First-principles data

We ran DFT-r2SCAN on BaSrW2O8 (I-4m2) and found that its refractive indices for light polarised (across c) is 1.676 and its refractive indices for light polarised (along c) is 1.765.